Within TASK, V_O near the Al2O3/Ge(001) interface (in a-Al2O3 at a distance of 6.0 Å from interface 1, where the upper Ge(001) surface meets Al2O3, at a position bonded to 3 Al) (remark: one site in one model; one charge is only metastable; includes a wider rearrangement of the stack; the same calculation in HSE06 missed its lab check) is found to have a transition level above valence band of Ge (+1/0) of 1.30 eV. Within HISS, interstitial H near the GeO2/Ge(111) interface (d = 2.9 Å into Ge from interface 1, 1-fold Ge coordination for q = +1, 1-fold for q = -1) (remark: one site in one model; a metastable level in HSE06; its depth differs with its charge; the same calculation in HSE06 missed its lab check) is found to have a transition level above valence band of Ge (+1/-1) of 0.51 eV.